formula; symmetry; system; method; median phonon mean free path for heat conduction [nm]; median group velocity of heat-carrying phonons [km/s]; thermal-conductivity-weighted median phonon lifetime [ps]
MgCd3S4; P-43m; at 300 K; r2SCAN+rVV10; 130; 2.1; 62